First-principles data

AcP₅ in P2₁/m, #11; r2SCAN; E_form: -0.69 eV per atom
CdHg₂CaF₈ in I-4m2, #119; r2SCAN; E_form: -2.49 eV per atom